Simulation summary

With r2SCAN meta-GGA, we obtain for a (100)-oriented surface of tetragonal Sc2WO6 (P42/mnm) a surface energy of 1.14 J/m².

With r2SCAN meta-GGA, we obtain for the (301) surface of CaPd4Sb2 (P42/mnm) a surface energy of 1.00 J/m².

With r2SCAN meta-GGA, we obtain for a (001)-oriented surface of orthorhombic Nb3AlC (Cmcm) a surface energy of 2.50 J/m².

With r2SCAN+rVV10, we obtain for a (111)-oriented surface of triclinic PbCuAsO4 (P-1) a surface energy of 0.49 J/m².